DFT results

4H-silicon carbide, titanium incorporated on the silicon sublattice neighboring oxygen incorporated on the carbon sublattice, 4H polytype, C(h) and Si(k) sites, q = -1, S = 1/2, symmetry ~Cs by PBEsol on HSE06 geometries => net spin on all the C atoms 0.14 electrons, net spin on all the O atoms 0.01 electrons, net spin on all the Si atoms 0.20 electrons, net spin on all the Ti atoms 0.65 electrons